DFT results

Within HSE06 hybrid DFT, Si20.9Sc8.5Ta4.3Sr1.8O59.3N5.2 glass (remark: a learned potential made the glass) is found to have a calculated bandgap with tail states of 4.255 eV.

Within r2SCAN meta-GGA, Si23.2Y13.1O59.3N4.5 glass (remark: a learned potential made the glass) is found to have a calculated bandgap with tail states of 4.254 eV.

Within HSE06 hybrid DFT, Y-doped SiO2 glass (16 cation % Y) (remark: a learned potential made the glass) is found to have a calculated bandgap with tail states of 6.038 eV.

amorphous Si75Sr19Ti6 oxide was studied in HSE06 hybrid DFT (remark: a learned potential made the glass), where its calculated bandgap with tail states equals 4.613 eV.

Within HSE06 hybrid DFT, a-Si₀.₈₅Mg₀.₁Y₀.₀₅O₁.₁₄₁N₀.₄₈₉ (remark: a learned potential made the glass) is found to have a calculated bandgap with tail states of 4.690 eV.

Within HSE06 hybrid DFT, Si30.2Sc7.5O43.6N18.7 glass (remark: a learned potential made the glass) is found to have a calculated bandgap with tail states of 4.306 eV.

Within HSE06 hybrid DFT, Si-La-O glass (cation ratio Si:La = 65:35) (remark: a learned potential made the glass) is found to have a calculated bandgap with tail states of 5.723 eV.

Si23.8Y15.8O38.7N21.7 glass was studied in HSE06 hybrid DFT (remark: a learned potential made the glass), where its calculated bandgap with tail states equals 4.398 eV.